Computed values

PBE predicts that In<sub>2</sub>GaAs<sub>3</sub> (indium gallium arsenide) in #119 has a computed band gap of 0.00 eV.